* Pr7Ni8AlBi8 in F-43m: DFT-r2SCAN B<sub>0</sub> 78 GPa
* FeAs<sub>3</sub>O<sub>9</sub> in Cc: r2SCAN+U B<sub>0</sub> 49 GPa
* Zr<sub>2</sub>CoGe<sub>2</sub> in C2/m: DFT-r2SCAN B<sub>0</sub> 147 GPa
* LiCuIn<sub>2</sub>Te<sub>4</sub> in I-4: DFT-r2SCAN B<sub>0</sub> 36 GPa
* åkermanite-type Sr<sub>2</sub>CoSi<sub>2</sub>O<sub>7</sub>: DFT-r2SCAN B<sub>0</sub> 97 GPa
* Cu2SiTeS2 in Imm2: DFT-r2SCAN B<sub>0</sub> 75 GPa
* Cr<sub>2</sub>B<sub>3</sub> in Cmcm: DFT-PBEsol B<sub>0</sub> 316 GPa
* Na2CdSiO4 in I-42m: DFT-r2SCAN B<sub>0</sub> 86 GPa